La4As3 [I-43d, no. 220], (2 1 1) face, La termination above La and As and, on the other side, La termination above As by r2SCAN+rVV10 -> surface energy averaged over both terminations 1.09 J m⁻², mean tensile surface stress averaged over in-plane directions 0.7 N/m